Q: What does golden rule on k·p from HSE with spin-orbit coupling, exact exchange interpolated by composition give for AlGaIn₂Sb₄ at a strain of −2%?
A: The spontaneous radiative recombination coefficient B is 2.21 10⁻¹⁰ cm³/s.

Q: What does VASP (mBJ) give for GaInSb2 at +1.1% strain?
A: The spontaneous radiative recombination coefficient B is 0.119 10⁻¹⁰ cm³/s, the log10 of the direct Auger recombination coefficient for holes is -26.15 cm⁶/s and the energy of the lowest X or L valley above the Γ valley is 0.380 eV.

Task: estimate the VASP (mBJ) result for GaSb at a strain of +1.6%.
Answer: spontaneous radiative recombination coefficient B 1.11 10⁻¹⁰ cm³/s, log10 of the direct Auger recombination coefficient for holes -28.07 cm⁶/s and energy of the lowest X or L valley above the Γ valley 0.244 eV